Computed values

Compound & Symmetry & System & Method & Remark & Result \\
\hline
a single In adatom on bare α-Al2O3(0001) & - & unreacted with the surface & r²SCAN+rVV10 & this method missed its lab check & energy released on adsorbing a free atom from vacuum (positive if exothermic) 1.79 eV \\
SiHCl$_2$(a) → SiCl$_2$(a) + H(a) on the Si-terminated (110) face of Mo$_3$Si & - & - & rev-vdW-DF2 & not checked against measurements & ΔE$_{rxn}$ (species adsorbed separately) 0.18 eV \\
gaseous PdF3 & - & name: palladium trifluoride & r²SCAN-D4//ωB97X-D3(BJ) & not checked against measurements; a ground state's spin is unsure & adiabatic ionisation potential (AIP) 12.29 eV \\
alpha-quartz SiO2 & P3221 & N on O's site next to Sn on Si's site, charge 0, C1 symmetry, local vibrational mode: the only one, mainly a stretch of Si-N, in a phonon gap & DFT (r2SCAN) & its lab check passed, but had no case like this & ν$_{harm}$(¹⁵N) − ν$_{harm}$(¹⁴N) for isotopic substitution of the defect N -22.0 cm⁻¹; isotopic shift Δν in the harmonic approximation (³⁰Si relative to ²⁸Si at a site 1.72 Å from the N of the defect) -7.0 cm⁻¹ \\
clean (111)B surface of GaAs with 2×2 reconstruction & - & reaction Ga(CH3)3(g) → Ga(CH3)2* + CH3* (dissociative adsorption) at two atoms of one trimer (bare As and bare As), in-plane supercell area 1.66 nm² & transition-state theory on r²SCAN+rVV10 & this method missed its lab check on barriers & base-10 logarithm of the per-site rate (s⁻¹, per free site) of barrier crossing from the gas at 1 Torr and 400 °C -6.7; base-10 logarithm of the per-site rate (s⁻¹, per free site) of barrier crossing from the gas at 1 Torr and 550 °C -5.3; base-10 logarithm of the per-site rate (s⁻¹, per free site) of barrier crossing from the gas at 1 Torr and 700 °C -4.4; log10(k/s⁻¹) from the adsorbed state at 400 °C 1.8; log10(k/s⁻¹) from the adsorbed state at 550 °C 3.8; log10(k/s⁻¹) from the adsorbed state at 700 °C 5.1 \\
ruthenium aluminide (RuAl) & Pm$\bar{3}$m & isolated 1.9 nm thick (110) slab, slab of 9 atomic layers, ordered H adlayer (7.9 atoms/nm²) on the top surface, 300 K, transport along [1$\bar{1}$0] & PBEsol on rescaled r²SCAN geometries & not checked against measurements; a slightly lower magnetic state may exist; for the clean film: functionals differ widely on its moments & G$_{bal}$/G$_{bal}$,clean along the same crystal direction 0.895 \\
aluminum–bismuth neutral-atom pair in isolation & - & lowest electronic state found, classical scattering, repulsive part of the potential, vs. center-of-mass energy & scalar-relativistic ωB97M-V & not checked against measurements & elastic momentum-transfer cross section Q$_m$ at 100 eV 4.23 Å²; elastic momentum-transfer cross section Q$_m$ at 300 eV 2.59 Å²; elastic momentum-transfer cross section Q$_m$ at 1000 eV 1.36 Å²; elastic momentum-transfer cross section Q$_m$ at 3000 eV 0.677 Å² \\
titanium–nickel neutral-atom pair in isolation & - & lowest electronic state found, classical scattering, repulsive part of the potential, vs. center-of-mass energy & scalar-relativistic PBE0 & not checked against measurements & elastic momentum-transfer cross section Q$_m$ at 100 eV 2.98 Å²; elastic momentum-transfer cross section Q$_m$ at 300 eV 1.84 Å²; elastic momentum-transfer cross section Q$_m$ at 1000 eV 1.01 Å²; elastic momentum-transfer cross section Q$_m$ at 3000 eV 0.519 Å² \\